Calculated properties

Q: What does r2SCAN on HSE06 geometries give for a P_Si-P_Si pair in hafnium orthosilicate (space group I41/amd, no. 141) (charge +1, spin 1/2, about C1 symmetry, nucleus: O with 1 P at 1.68 Å and 2 Hf at 2.11 to 2.19 Å, 1.68 Å from the atom with the most spin) (remark: this charge is never the stable one; in a test radical the isotropic part was over 25% off the all-electron value)?
A: The isotropic ¹⁷O hyperfine coupling a is -157 MHz and the axial ¹⁷O hyperfine coupling b (A∥ = a + 2b) is -27.2 MHz.

Q: What does HSE06 give for Ga on Mg's site next to Ga on Mg's site in MgO (space group Fm-3m) (charge +1, spin 1/2, about C2v symmetry, nucleus: O with 5 Mg at 2.08 to 2.12 Å and 1 Ga at 2.16 Å, 2.16 Å from the atom with the most spin, mean of 2 alike) (remark: this charge is never the stable one)?
A: The isotropic ¹⁷O hyperfine coupling a is -124 MHz, the axial ¹⁷O hyperfine coupling b (A∥ = a + 2b) is -10.7 MHz, the quadrupole coupling eQVzz/h of ¹⁷O is -1.28 MHz, the field-gradient asymmetry η is 0.01, the net spin on the atom (in its Voronoi cell) is 0.075 electrons and the net s spin on the atom (in its PAW sphere) is 0.013 electrons.

Q: What does HSE06 give for a W_Ti center in tetragonal STO (space group I4/mcm, no. 140) (charge +1, spin 1/2, about C1 symmetry, nucleus: O with 1 W at 1.94 Å, 1 Ti at 2.03 Å and 2 Sr at 2.73 to 2.77 Å, 1.94 Å from the atom with the most spin) (remark: some of the distortion may be the host's own)?
A: The isotropic ¹⁷O hyperfine coupling a is 1.34 MHz, the axial ¹⁷O hyperfine coupling b (A∥ = a + 2b) is -4.90 MHz, the quadrupole coupling eQVzz/h of ¹⁷O is -1.69 MHz, the field-gradient asymmetry η is 0.40, the net spin on the atom (in its Voronoi cell) is 0.040 electrons and the net p spin on the atom (in its PAW sphere) is 0.013 electrons.

Task: estimate the r2SCAN on HSE06 geometries result for Al on Sn's site next to N on O's site in rutile SnO2 (space group P42/mnm) (charge -1, spin 1/2, about C2v symmetry, nucleus: O with 3 Sn at 2.05 to 2.07 Å, 3.22 Å from the atom with the most spin, mean of 2 alike) (remark: in a test radical the isotropic part was over 25% off the all-electron value).
Answer: isotropic ¹⁷O hyperfine coupling a 2.77 MHz and axial ¹⁷O hyperfine coupling b (A∥ = a + 2b) 0.33 MHz